Formula  Space group  System  Method  Remark  Result
nitrided SiO2 on the polar faces of 4H-SiC  -  C atom (bonded to 2 H at 1.09 to 1.10 Å and 2 Si at 1.91 to 1.97 Å; bonded to the added H; 1.3 Å into the amorphous SiO2 from the interface at the Si face (0001) of 4H-SiC) at interstitial H (charge -1; 1.5 Å into the amorphous SiO2 from the interface at the Si face (0001) of 4H-SiC) in a stack  HSE06 ΔSCF  atoms' shifts narrowly missed their lab check; one small model of the interface; includes a wider rearrangement of the stack; atoms move off their sites  defect-induced shift in the C 1s binding energy of the same atom -0.70 eV
ZnGaInO₄  #10  pair made of a Zn-on-Ga antisite and a N-for-O substitution, ordered cation arrangement, at the O site with 2 Ga and 2 Zn nearest neighbours, mean distance 1.99 Å, net magnetization 2 μB in charge state +2 and 1 μB in charge state +1, metastable structure in charge state +1  DD-r²SCAN  one charge is never the lowest (negative U); such values missed their lab check  emission FWHM at 0 K for hole capture in charge state +1 0.51 eV
amorphous GeSe network  -  reaction Ge-Se + HCl → Ge-Cl + H-Se of one molecule with one Ge-Se bond, breaking one 2.55 Å bond, chosen for its low saddle-point energy, between an attacked Ge with 2 Se ligands and a leaving Se linking 2 Ge at an angle of 107°  r²SCAN+rVV10  this method missed its lab check on reaction energies; a learned potential made the glass; the attacked bond doesn't fully break  free energy change of the reaction at 25 °C with every gaseous species at 1 bar 0.53 eV; free energy change of the reaction at 400 °C with every gaseous species at 1 bar 1.08 eV; free energy change of the reaction at 900 °C with every gaseous species at 1 bar 1.78 eV
quartz (SiO₂)  #154  pair made of a K interstitial defect and a B-for-Si substitution, minimum-energy configuration at every charge state  DD-r²SCAN  not checked against measurements  transition level ε(0/+) measured from the VBM 3.22 eV
CuCl2(001)  -  top Cu atom (originally bonded to 4 Cl) carrying 1 NH2 (the surface has 1 Cl fewer), 1.67 nm² cell  r²SCAN+rVV10  a lower magnetic state may exist  atoms-in-molecules (AIM) Bader charge of Cu 1.02 e; Σq_Bader over the ligands -0.36 e; Δz of the Cu atom (positive outward) -0.01 angstrom; length of the shortest bond between Cu and a surface atom 2.31 angstrom; CN of Cu to the surface (remaining bonds, excluding ligands) 3
hydroxylated hexagonal La₂O₃(0001) (10.0 OH nm⁻²)  -  reaction O-H* + Ta(NMe2)5 → O-Ta(NMe2)4* + HNMe2 (first ligand exchange), lateral cell area of 1.20 nm²  r²SCAN+rVV10  -  d(H–N) at the TS (bond formed) 1.45 angstrom; d(Ta–O) at the TS (bond formed) 2.11 angstrom; TS bond length of the O–H bond that is cleaved 1.12 angstrom; TS bond length of the Ta–N bond that is cleaved 2.27 angstrom; lower bound on the imaginary vibrational wavenumber of the transition state 655 cm^-1
Ga vacancy near the GaN(0001)/HfO₂ interface  -  in GaN, 3.5 Å from interface 1 (GaN (0001), Ga face, against HfO₂), 4 N neighbours  r2SCAN meta-GGA  one site in one model; a metastable level in HSE06; a lower electronic state wasn't relaxed; the defect moves or rebonds away from this site; includes a wider rearrangement of the stack; the same calculation in HSE06 missed its lab check  thermodynamic charge transition level ε(+2/+1) referenced to the GaN valence band maximum 1.73 eV
amorphous In-Ga-Zn oxide (In:Ga:Zn = 1:1:4)  -  O atom (neighbours Zn at 1.94 Å (which has 5 O), Zn at 2.02 Å (4 O), In at 2.08 Å (5 O), Zn at 2.19 Å (4 O); 2.21 Å from the defect) at an O vacancy with one H 4.2 Å away (charge -1; as H on metal; the missing O was bonded to 1 In and 3 Zn; the metals nearest to the vacant site are Ga at 1.5 Å, In at 1.8 Å, Zn at 2.5 Å, Zn at 2.6 Å and Zn at 3.3 Å)  LAK ΔSCF on r²SCAN geometries  not checked against measurements; a learned potential made the glass; metals trap two of the electrons, and in HSE06 such forms are almost never as stable as charge +1; without the cell's charged background, about 0.2 eV higher per unit of positive charge  EB(O 1s) − ⟨EB(O 1s, defect-free film)⟩ -1.47 eV
4H-SiC  #186  pair made of a vanadium-for-Si substitution and an Al-for-Si substitution, 4H polytype, charge -1, spin 1/2, on the hexagonal site of Si and the quasi-cubic site of Si, about Cs symmetry, nucleus: C with 2 Si at 1.84 Å, 1 V at 1.92 Å and 1 Al at 2.00 Å, 1.92 Å from the atom with the most spin  HSE06 hybrid DFT  -  smallest-magnitude principal value of the ¹³C hyperfine tensor -20.7 MHz; middle principal component of the carbon-13 HFC tensor (ordered by magnitude) -20.7 MHz; ¹³C hyperfine principal value Azz (largest in magnitude) -27.1 MHz; core-polarization correction to the ¹³C Fermi-contact hyperfine coupling 4.72 MHz
Ru  #225  [100] tensile test at a constant confining pressure of 4 GPa, other stresses relaxed, stress and strain measured from the hydrostatically compressed state  r2SCAN meta-GGA  past the first instability in r2SCAN  effective elastic modulus of the slowest sound wave at tensile strain ε = 7.5% 126.7 GPa; effective elastic modulus of the slowest sound wave at tensile strain ε = 12.5% 117.1 GPa; effective elastic modulus of the slowest sound wave at tensile strain ε = 20% 45.3 GPa
gas-phase dissociative ionization e⁻ + LaH(OEt)2 → LaH(OEt)⁺ + OEt + 2 e⁻  -  -  ωB97M-V//ωB97X-D3(BJ)  not checked against measurements; a structure keeps a stray imaginary mode  0 K thermochemical limit for the reaction 9.82 eV
SiO2 on Si(110)  -  added O atom (bonded to 2 Si at 1.61 to 1.65 Å with an angle of 138°; 0.7 Å into the Si from the interface) at interstitial O (charge 0; 0.7 Å into the Si from the interface) in a stack  r²SCAN ΔSCF on HSE06 geometries  atoms' shifts narrowly missed their lab check; one small model of the interface; includes this model's interface dipole  O 1s BE shift (reference: mean peak position inside the amorphous SiO₂, defect absent) -1.52 eV
borosilicate glass with an atomic ratio B:Si = 4:15 (modeled as Si₃₀B₈O₇₂)  -  one H2O molecule, at one cell's bottleneck, in a ring of 6 Si, 4 B and 10 O atoms, centred 1.55 Å from the nearest atom of the undisturbed glass, closest contact H to O 1.86 Å, at the transition state  r²SCAN+rVV10  the glass is a bond-switching model; a lower path may be missing  molecular Bader charge 0.00 e; maximum intramolecular bond distance 0.972 angstrom; maximum atomic displacement of the glass 1.07 angstrom; deformation energy of the glass 0.50 eV
interstitial O near the interface of amorphous HfO2 on amorphous InGa3Zn2O8  -  3.4 Å into the amorphous HfO2 from interface 2, bonded to 2 Hf + 1 O at charge +2, bonded to 3 Hf at charge -2  HSE06 hybrid DFT  one site in one model; the defect moves or rebonds away from this site; its depth differs with its charge; this method missed its lab check  U_eff = E(q+1) + E(q−1) − 2E(q) at q = -1 -0.52 eV
non-crystalline In–Ga–Zn oxide with [In]:[Ga]:[Zn] = 2:1:3  -  O atom (bonded to 1 In, 1 Ga and 1 Zn; to 1 In, 1 Ga and 2 Zn without the defect; 3.71 Å from the defect) at an O vacancy (charge 0; the missing O was bonded to 1 In, 1 Ga and 2 Zn; nearest metals Zn at 1.6 Å, Zn at 1.6 Å, In at 2.0 Å, Ga at 2.3 Å and Zn at 3.3 Å)  r2SCAN meta-GGA  such values missed their lab check; a learned potential made the glass  electric quadrupole coupling constant C_Q of the O-17 nucleus 2.75 MHz; asymmetry parameter η of the electric field gradient tensor 0.68
thermal ALD of ZrAl3 on Al-terminated D023-ZrAl3(110) from Zr(CH3O)(MeCp)2(CH3), then AlI3, then H2  -  doses: 10 Pa for 2 s then 100 Pa for 10 s then 100 Pa for 10 s, with 5 s purges  a mean-field microkinetic model on RPBE//rev-vdW-DF2 (worse than guessing on published processes)  this model missed its lab check; the model has no sink for the precursor's carbon, so any that stays limits growth; saturation is unsure, as dense layers rebuild the surface; etching; that may be false, as this functional puts deposition too far uphill; the amount may depend on the film's assumed reach  net GPC (Al, 300 °C) -11 atoms/nm²; net GPC (Zr, 300 °C) -3.8 atoms/nm²; net GPC (Al, 400 °C) -11 atoms/nm²; net GPC (Zr, 400 °C) -3.8 atoms/nm²
baddeleyite-type HfO₂  -  pair made of a Nb-for-Hf substitution and an Al-for-Hf substitution, charge -1, spin 1/2, about C1 symmetry, nucleus: Hf with 7 O at 2.04 to 2.26 Å, 3.47 Å from the atom with the most spin  DD-PBE0 on HSE06 geometries  hardly checked against measurements for such a metal; the isotropic part lacks core polarization  isotropic hyperfine coupling constant of ¹⁷⁷Hf 6.10 MHz; ¹⁷⁷Hf dipolar HFC A_dip (A∥ = A_iso + 2A_dip) -0.16 MHz
amorphous InGaO_x (In/Ga = 2/1)  -  In atom (bonded to 5 O at 2.03 to 2.18 Å), melt-quench model no. 5, without defects  r²SCAN with semicore states  such values missed their lab check, which had only other elements; a learned potential made the glass  C_Q(¹¹⁵In) -180 MHz
wurtzite AlN  #186  pair made of a H interstitial defect and a Ca-for-Al substitution, charge -1, spin 1/2, about Cs symmetry, nucleus: Ca with 4 N at 2.19 to 2.24 Å and 1 H at 2.27 Å, part of the defect, 2.27 Å from the atom with the most spin  PBEsol on HSE06 geometries  this charge is never the stable one  calcium-43 NQCC -0.85 MHz; net spin within the atom's Voronoi cell 0.004 electrons
Al7BN8  Cm  Re on B's site, an ordered alloy  DD-RSH-CAM  spin-orbit coupling matters here, and is left out; less sure for a partly filled d or f shell  transition level ε(0/+) measured from the VBM 3.41 eV; transition level ε(0/+) measured down from the CBM 2.49 eV; transition level ε(−/0) measured from the VBM 4.41 eV; transition level ε(−/0) measured down from the CBM 1.48 eV; transition level ε(2−/−) measured from the VBM 5.17 eV; transition level ε(2−/−) measured down from the CBM 0.73 eV
bare Al(111)  -  ordered monolayer of the thiol C11H24OS (R-SH → RS* + ½ H2, R = 11-hydroxyundecyl), 4.15 molecules per nm², 2 per cell  optB88-vdW on rev-vdW-DF2 geometries  not checked against measurements; a thicker slab binds a little more weakly  ΔE_rxn per molecule (vs uncoated surface + gas, negative if favourable) -2.57 eV
amorphous In-Zn oxide (In:Zn = 1:1)  -  O atom (bonded to 2 In and 2 Zn; 2.98 Å from the defect) at an O vacancy (charge +2; the missing O was bonded to 2 In and 2 Zn; nearest metals In at 2.1 Å, In at 2.2 Å, Zn at 2.4 Å, Zn at 2.7 Å and Zn at 3.3 Å)  LAK on r²SCAN geometries  such values missed their lab check; a learned potential made the glass  electric quadrupole coupling constant C_Q of the O-17 nucleus 2.03 MHz
amorphous InGaO_x (In/Ga = 1/2)  -  O atom (bonded to 2 In and 2 Ga at 1.91 to 2.17 Å), melt-quench model no. 4, without defects  LAK on r²SCAN geometries  such values missed their lab check; a learned potential made the glass  electric quadrupole coupling constant C_Q of the O-17 nucleus -1.59 MHz
zinc-blende Si₀.₅Ge₀.₅  -  Mn-for-Si substitution, an ordered alloy, charge -1, spin 2, about Cs symmetry, nucleus: Ge with 3 Si at 2.37 to 2.38 Å and 1 Mn at 2.46 Å, 2.46 Å from the atom with the most spin  DD-PBE0 on HSE06 geometries  may be spin-contaminated  net spin within the atom's Voronoi cell 0.027 electrons
Cp adsorbed on Si-terminated NiSi2(111) precovered with 15.6 Si per nm²  -  lateral cell area: 1.15 nm²  rev-vdW-DF2  -  minimum adsorbate–surface C–Si distance 1.95 angstrom; maximum C-C bond length within the adsorbate 1.48 angstrom
Ge(111), with one H on each top Ge atom  -  etch step (*Ge)SiHF2 + HF(g) + H2O(g) → *GeH + H2O(g) + SiHF3(g) (HF breaking the last Si-Ge back bond, with H2O as the proton's relay), 1.25 nm² cell  r²SCAN+rVV10  this method missed its lab check on barriers; a lower path may exist; other bonds change too  reaction barrier measured from the adsorbed initial state 0.95 eV; ETS (relative to separated reactants) 0.09 eV; transition-state energy relative to the adsorbed products 1.77 eV
the gas-phase reaction [Li(OMe)]2 → 2 Li(OMe)  -  -  a collision-limit estimate on ωB97M(2)//PBE0-D3(BJ)  not checked against measurements  log10 of the upper-bound first-order rate constant (s⁻¹) in the high-pressure limit at 400 °C -1.3
amorphous InZnO_x (In/Zn = 1/3)  -  O atom (neighbours Zn at 1.91 Å (which has 3 O), In at 2.11 Å (6 O), Zn at 2.13 Å (4 O), Zn at 2.18 Å (4 O); 2.73 Å from the defect) at an O vacancy (charge +2; the missing O was bonded to 4 Zn; nearest metals Zn at 1.5 Å, Zn at 1.9 Å, Zn at 2.8 Å, Zn at 2.9 Å and Zn at 3.0 Å), convolved with a 1 eV broadening function, energies calibrated on the observed peak of ZnO  r²SCAN with half a core hole  such values missed their lab check; a learned potential made the glass; includes a lasting rearrangement of the glass  E_onset (O K-edge, σ = 0.25 Mb) 531.56 eV; intensity-weighted mean energy of the O K-edge absorption (528–548 eV) 538.25 eV; O K-edge XAS peak position (1st of 2 peaks) 534.9 eV; O K-edge absorption peak energy (2nd of 2 peaks) 544.9 eV
aqueous conversion of [TaO(C6H8N3O2)(OH)2] (octahedral, singlet, ligand bound by 1 amine N, 1 carboxyl O and 1 ring N, protonated at ring N) to [TaO(C6H8N3O2)(OH)2(H2O)] (octahedral, singlet, ligand bound by 1 amine N and 1 carboxyl O, protonated at ring N)  -  balanced by liquid water; ligand, in any protonation state: L-histidinate  ωB97M-V/SMD//B3LYP-D4 with 12 explicit outer waters and a learned potential's vibrations  not checked against measurements; unsure by about 10 kJ/mol  ΔG°(25 °C) 5.0 kJ mol⁻¹
Rh_i in amorphous Hf₂Si₂O₅N₂  -  q = 0, cell-to-cell mean  r²SCAN+rVV10 on r²SCAN geometries  not checked against measurements; a learned potential made the glass  activation barrier for moving 10 Å from the ground-state site 1.92 eV
Ti₅Si₃  #193  C on Si's site near Si on Ti's site, single substitution at one Ti site, Wyckoff 4d  r2SCAN meta-GGA  probably only metastable against splitting into two defects  distance from the C defect atom to the nearest Si site of the perfect lattice 0.41 angstrom
pristine (100) facet of Cu  -  ordered monolayer of the carboxylic acid C12H25NO2 (R-COOH → RCOO* + ½ H2, R = 11-aminoundecyl), molecular coverage 4.51 nm⁻², 2 per periodic cell  r²SCAN+rVV10 on rev-vdW-DF2 geometries  not checked against measurements  ΔE_rxn per molecule (vs uncoated surface + gas, negative if favourable) -2.14 eV; work function Φ of the uncoated substrate 4.65 eV